Computed values

HSE run on m-HfO2, Mn at the Hf position, spin state with total moment 4 μB for defect charge +1 and 3 μB for defect charge 0 (remark: the spin is unsure; such values missed their lab check) finished: effective phonon energy (charge +1, along the +1/0 configuration coordinate) = 28 meV, relaxation energy (charge 0, from the geometry of charge +1) = 1.19 eV, Huang Rhys factor (charge 0, from the geometry of charge +1) = 32, effective phonon energy (charge 0, along the +1/0 configuration coordinate) = 31 meV, emission width at 0 K (electron capture at charge +1) = 0.54 eV
r2SCAN+rVV10//rev-vdW-DF2 run on Si(CH3)(OC(CH3)(CHC(CH3)(O)))/Ir(111) adsorption system (remark: the same calculation in rev-vdW-DF2 missed its lab check) finished: formation energy (against CH4(g), SiH4(g), H2O(g) and H2(g)) = 2.00 eV
r2SCAN+rVV10 run on BPSG oxide with atomic ratios B/Si = 3/14 and P/Si = 2/14 (simulation cell Si28B6P4O75), reaction P=O + H2O → P(OH)-OH of one molecule with one P=O bond, at one 1.46 Å bond picked for a low product, with the attacked P bonded to 4 O, and the double bond's O to 1 P (remark: the glass is a bond-switching model; other bonds change too) finished: zero-point correction to the energy of the molecule beside the bond before it reacts (relative to the free gas and the empty glass) = 0.15 eV, zero-point correction to the reaction energy (from the free gas and the empty glass) = 0.14 eV
r²SCAN run on a-In–Ga–Zn–O with cation ratio In:Ga:Zn = 1:1:2, O atom (bonded to 3 In and 1 Zn; 3.55 Å from the defect) at interstitial H (charge -1; as a hydroxyl; nearest metals Zn at 2.3 Å, In at 2.5 Å, In at 2.8 Å, Zn at 2.8 Å and Ga at 3.1 Å) (remark: such values missed their lab check; a learned potential made the glass; it may ionize in a larger cell; metals trap two of the electrons, and in HSE06 such forms are almost never as stable as charge +1; includes a lasting rearrangement of the glass) finished: quadrupole coupling C_Q of ¹⁷O = 2.78 MHz, field-gradient asymmetry η = 0.58
r²SCAN run on InGaZnO4 in the amorphous phase, Ga atom (bonded to 4 O; 3.18 Å from the defect) at interstitial H (charge -1; as H on metal; nearest metals Ga at 1.9 Å, In at 1.9 Å, Ga at 3.2 Å, Ga at 3.2 Å and Ga at 3.4 Å) (remark: such values missed their lab check; a learned potential made the glass; usually not the lowest form at this charge; includes a lasting rearrangement of the glass) finished: quadrupole coupling C_Q of ⁷¹Ga = 15.2 MHz, field-gradient asymmetry η = 0.19
LAK on r2SCAN geometries run on amorphous InGaO_x (In/Ga = 1/1), Ga atom (neighbours O at 1.82, 1.83 and 1.90 Å; nearest metal Ga at 3.15 Å; 1.87 Å from the defect) with the most spin in its sphere at an O vacancy (charge +1; the missing O was bonded to 3 Ga; nearest metals Ga at 1.9 Å, Ga at 2.1 Å, Ga at 2.3 Å, Ga at 3.3 Å and In at 3.4 Å) (remark: a learned potential made the glass; the structure isn't a minimum in HSE06; it may ionize in a larger cell; this form is never the stable one in HSE06) finished: net s spin on the atom (in its PAW sphere) = 0.087 electrons, net p spin on the atom (in its PAW sphere) = 0.086 electrons, net d spin on the atom (in its PAW sphere) = 0.008 electrons
HSE run on beta-Ga2O3 (C2/m, #12), C at the O position next to C at the O position, charge -1, spin 1/2, on the O site with 3 Ga at a mean 1.87 Å and the O site with 3 Ga at a mean 1.87 Å, about C2h symmetry, nucleus: O with 3 Ga at 1.83 to 1.96 Å, 3.18 Å from the atom with the most spin, mean of 4 alike finished: principal ¹⁷O hyperfine value (smallest in size) = 0.19 MHz, principal ¹⁷O hyperfine value (middle in size) = 0.35 MHz, principal ¹⁷O hyperfine value (largest in size) = -2.57 MHz, core-polarization part of the isotropic ¹⁷O hyperfine coupling = 0.63 MHz
HSE06 ΔSCF on r2SCAN geometries run on a-In–Ga–Zn–O with cation ratio In:Ga:Zn = 3:1:2, In atom (neighbours O at 2.02, 2.07, 2.08, 2.22 and 2.33 Å; nearest metal Zn at 2.99 Å; 2.72 Å from the defect) at interstitial H (charge +1; as a hydroxyl; nearest metals In at 2.6 Å, In at 2.7 Å, In at 2.7 Å, Zn at 2.9 Å and Ga at 3.0 Å) (remark: not checked against measurements; a learned potential made the glass; the structure isn't a minimum in HSE06; without the cell's charged background, about 0.2 eV higher per unit of positive charge) finished: core-level In 3d binding-energy shift (relative to its element's mean in the defect-free film) = 0.02 eV
HSE run on V_O near the a-HfO2/a-In3GaZn2O8 interface, 2.5 Å deep in the a-In3GaZn2O8 layer measured from interface 1, bonded to 3 In and 1 Zn (remark: one site in one model; this method missed its lab check) finished: isotropic In-115 hyperfine coupling of the atom with the most spin (charge state +1) = 3244.2 MHz
r2SCAN+rVV10 run on GeCl4 on a (2×2)-O overlayer at hcp hollows on Ru(0001), θ_O = 1/4 ML, molecular adsorbate, areal density 0.99 nm⁻² (remark: not checked against measurements; at best metastable, as a reacted form is lower in r2SCAN+rVV10) finished: adsorption energy (negative if bound) = -0.92 eV
r²SCAN run on N on O's site in amorphous Ga-Zn oxide (Ga:Zn = 1:1), at an O site originally bonded to Ga at 1.89 Å, Zn at 1.94 Å, Zn at 1.97 Å, Zn at 2.05 Å (remark: a learned potential made the glass; not checked against measurements, and a related check on crystals missed; a single hole may be bound too weakly; one site in one model) finished: transition level below conduction band (+1/0) = 1.40 eV, transition level below conduction band (0/-1) = 1.17 eV, transition level above valence band (+1/0) = 0.30 eV, transition level above valence band (0/-1) = 0.53 eV
PBE0-D3(BJ)//ωB97X-D3(BJ) run on H-atom loss on electron ionization of gaseous PH2(OH) (products: PH(OH)⁺ + H + 2 e⁻) (remark: not checked against measurements) finished: thermochemical threshold energy at 0 K = 11.57 eV
a collision-limit estimate on CCSD(T)//PBE0-D3(BJ) run on gas-phase reaction [ZnHMe]2 → 2 ZnHMe (remark: not checked against measurements) finished: log10 of an upper bound on the high-pressure rate constant in s⁻¹ (200 °C) = 11.7, log10 of an upper bound on the high-pressure rate constant in s⁻¹ (300 °C) = 12.6
optB88-vdW//r2SCAN+rVV10 run on bare Mo(110), reaction phenol → OPh* + H* (by O-H scission), 1.12 nm² cell (remark: r2SCAN+rVV10 missed its lab check on barriers) finished: activation barrier (from the adsorbed state) = 0.35 eV, transition-state energy (relative to the separated reactants) = -2.12 eV
HISS run on 4H-SiC, Rh at an interstitial site, spin state with total moment 1 μB for defect charge 0 and 0 μB for defect charge -1 (remark: the carrier changes its orbital on the way; such barriers missed their lab check, and real ones can be far lower) finished: Marcus capture barrier (hole capture at charge -1) = 0.54 eV
r²SCAN run on zinc-blende GaAs, F at the As position, minimum-energy configuration at every charge state finished: lowest principal value of the elastic dipole (positive if it expands the crystal) (charge +2, Fermi level at the valence band top) = -1.3 eV, middle principal value of the elastic dipole (positive if it expands the crystal) (charge +2, Fermi level at the valence band top) = 6.2 eV, highest principal value of the elastic dipole (positive if it expands the crystal) (charge +2, Fermi level at the valence band top) = 6.9 eV
r2SCAN-D4//PBE0-D3(BJ) run on gas-phase reaction BCl2(NiPr2) → BHCl2 + iPrN=CMe2 (remark: not checked against measurements) finished: reaction enthalpy at 298 K = 188.3 kJ/mol
HSE06 ΔSCF on r2SCAN+rVV10 geometries run on clean (0001)-oriented α-Al2O3 surface, surface O atom (bonded to 2 Al, and to Nb of the adsorbate; 0.3 Å above the adsorbate-free surface's top heavy atom) beside reacted NbCl5 (split into Cl4Nb (on Al and O) and Cl (on Al)), surface coverage 0.73 nm⁻² (remark: its lab check passed, but had no case like this; other products may be lower) finished: core-level O 1s binding energy (from the vacuum level of the adsorbate-free surface, calibrated to one measured line) = 536.39 eV, core-level O 1s binding-energy shift (relative to the substrate's own line) = 1.15 eV
optB88-vdW//r2SCAN+rVV10 run on amorphous SiO2 with 4.1 OH per nm², reaction MoOF4 → MoOF3* + F* at a full inhibitor layer of (dimethylamino)trimethylsilane (bound by SiMe3(NMe2) + H* → SiC3H9* + C2H7N; 2.8 per nm²), less one molecule per cell,, 1.45 nm² cell (remark: not checked against measurements; one patch of a glass that a learned potential made; the slab has a lower form) finished: reaction energy (from the separated reactants to the adsorbed products) = -0.76 eV
r2SCAN on r2SCAN+rVV10 geometries run on methylated silica glass (SiCOH) with three Si atoms for every two methyl groups (simulation cell Si27C18O45H54), reaction Si-O + H2S → Si-SH + H-O of one molecule with one Si-O bond, min. found across such bonds (remark: the same calculation in r2SCAN+rVV10 missed its lab check on reaction energies; the glass is a bond-switching model) finished: reaction energy (from the free gas and the empty glass, negative if favourable) = 0.44 eV
DFT-LDA run on monoclinic ZrO2, space group P21/c, with Ge substituted on 6.25% of the cation sublattice, no applied stress, one SQS realization with cell contents Zr30Ge2O64 (remark: not checked against measurements) finished: mean optical permittivity = 5.26
PBEsol on HSE06 geometries run on amorphous HfO2 on amorphous InGa3Zn2O8, mean line of the regular Zn atoms inside the amorphous InGa3Zn2O8 in a stack (remark: one small model of the interface) finished: standard deviation over atoms of the initial-state Zn 2p shift = 0.27 eV
detailed balance with unit sticking on rev-vdW-DF2 run on SiHF3 adsorbed on Si-terminated C54-TiSi2(111) (remark: this method missed its lab check on binding energies; a pose with a barely broken bond is lower; some starts fell apart, so it may be short-lived) finished: log10 of the desorption rate constant in s⁻¹ (200 °C) = 13.6, log10 of the desorption rate constant in s⁻¹ (300 °C) = 13.7, log10 of the desorption rate constant in s⁻¹ (400 °C) = 13.8
r2SCAN ΔSCF on r2SCAN+rVV10 geometries run on bare CoSi2(111), ending in a Si-Co-Si trilayer, C atom (bonded to 3 H and C; one of 2 alike) of intact adsorbed iPrOH, coverage 0.91 per nm² (remark: not checked against measurements) finished: initial-state part of the C 1s shift (relative to C bonded to 3 H and C in gaseous iPrOH, after adding the adsorbate-free surface's work function) = 1.82 eV